Computed values

compound & space group & theory & average volume per atom [Å³/atom] \\
\hline
Sc3Pt & Pnma & r²SCAN & 21.8 \\